Calculations on orthorhombic Mn<sub>2</sub>Co<sub>3</sub>RuSn<sub>2</sub> in Fmmm with MACE-MPA-0 (machine-learned potential) yield a ΔE<sub>f</sub> of -0.02 eV/atom.